Computed values

We ran DFT-HSE06 on ZrAuGa [F-43m, cubic] and found that its theoretical lowest direct bandgap is 1.019 eV.
When the (100) RaAg2SnSe4 surface [I222, orthorhombic] (film thickness 10.5 Å) is calculated with DFT-HSE06 (remark: doubtful: the cells may differ in a second way, such as a distortion that only some of them made, so their differences needn't come from the stated change), the theoretical lowest direct bandgap is 1.585 eV.
We ran DFT-HSE06 on the (100) Ba2CaB2S6 surface [C2/m, monoclinic] (film thickness 5.0 Å) and found that its theoretical lowest direct bandgap is 3.414 eV.
When the (11-20) BeCd3S2Te2 surface [R3m, rhombohedral] (film thickness 8.4 Å) is calculated with DFT-PBEsol, the theoretical lowest direct bandgap is 1.593 eV.